First-principles data

Compound	Symmetry	Case	Theory	Remark	E_surf [J m⁻²]	experiment
Cd2Hg3SeTe4	Imm2	(100) surface, 4.6 Å film	PBEsol	-	0.2	-
zincblende indium antimonide(110) surface	-	7.0 Å thick layer	revPBE	doubtful: it includes the strain energy of another functional's geometry	0.3	-
PtNiSi2	Pmn21	(100) surface, 6.9 Å film	LDA	-	2.0	-
Al3P2As	I-4m2	(100) surface, 7.9 Å film	PBE	-	0.8	-
GeNiRuSi(100) surface	P21	9.4 Å thick layer	r²SCAN	-	1.6	-
AsCdCs4P(11-20) surface	R3m	15.5 Å thick layer	PBEsol	-	0.2	-
rocksalt cadmium oxide(001) surface	-	16.7 Å thick layer	PBEsol	doubtful: it includes the strain energy of another functional's geometry	0.8	CdO (Fm-3m): mean surface energy = 0.5 J/m² (rough surface enthalpy from heat of dissolution of powder, heat of solution calorimetry)
Fe3Pd(010) surface	Cmmm	4.2 Å thick layer	WC	doubtful: it includes the strain energy of another functional's geometry	2.3	-
pyrite platinum diphosphide(001) surface	-	11.4 Å thick layer	PET-OMat-S (machine-learned potential)	-	1.3	-
AlIn2N4Sc(010) surface	Cm	5.1 Å thick layer	r2SCAN+SOC	doubtful: it includes the strain energy of another functional's geometry	1.7	-
Cd3MgO4(010) surface	Amm2	4.3 Å thick layer	MACE-MPA-0 (machine-learned potential)	-	1.6	-
2H-gallium phosphide(11-20) surface	-	11.6 Å thick layer	PBE	-	0.7	GaP (F-43m): surface energy = 2 J/m² (single crystal, (111) face, indentation bend fracture)
Ga2NP(11-20) surface	R3m	7.0 Å thick layer	optB88-vdW	doubtful: it includes the strain energy of another functional's geometry	0.6	-
rutile germanium dioxide(001) surface	-	7.2 Å thick layer	MACE-MPA-0+D3(BJ) (machine-learned potential)	-	2.3	-
Hg3MgTe5Zn(100) surface	Imm2	6.8 Å thick layer	PET-OMat-S (machine-learned potential)	-	0.2	-
Nb2WCrN2	P4mm	(110) surface, 6.5 Å film	optB88-vdW	doubtful: it includes the strain energy of another functional's geometry	2.6	-
aluminum nitride(110) surface	F-43m	7.8 Å thick layer	SCAN	doubtful: it includes the strain energy of another functional's geometry	2.5	-
Ca2O5Sr3(010) surface	C2/m	3.5 Å thick layer	PBE	doubtful: it includes the strain energy of another functional's geometry	1.1	-
thenardite-type silver sulfate(001) surface	-	9.2 Å thick layer	PBE	-	0.3	-
LiCl	P63mc	(10-10) surface, 3.4 Å film	LDA	doubtful: it includes the strain energy of another functional's geometry	0.2	-
CoNiAl2	P21	(001) surface, 4.6 Å film	PBE	doubtful: it includes the strain energy of another functional's geometry	1.8	-
B20 RuGe	P213	(001) surface, 12.0 Å film	WC	doubtful: it includes the strain energy of another functional's geometry	1.8	-
CoNi3Si4(100) surface	P21/m	7.7 Å thick layer	PBE	-	1.8	-
CoRuGeSi	P4mm	(110) surface, 6.6 Å film	MACE-MPA-0 (machine-learned potential)	-	1.2	-
B33 NiZr(010) surface	Cmcm	20.0 Å thick layer	PBE	-	1.6	-
AuLiTe4(010) surface	P2/c	4.4 Å thick layer	PBEsol	-	0.2	-
C14 Mg2Y(10-10) surface	P63/mmc	15.6 Å thick layer	PBEsol	-	1.0	-
CSnZr2 MAX phase(11-20) surface	-	8.4 Å thick layer	PBEsol	-	2.1	-
cubic gallium antimonide(110) surface	-	10.8 Å thick layer	LDA	-	0.7	-
AsGa4P2Sb(010) surface	Cm	10.0 Å thick layer	LDA	doubtful: it includes the strain energy of another functional's geometry	0.8	-
CaGe(001) surface	Cmcm	7.9 Å thick layer	PBE	doubtful: it includes the strain energy of another functional's geometry	0.6	-
ZnTe	F-43m	(110) surface, 10.6 Å film	bond-order (force field)	-	0.7	surface energy = 0.56 J/m² ((110) face, fracture energy, fracture experiments)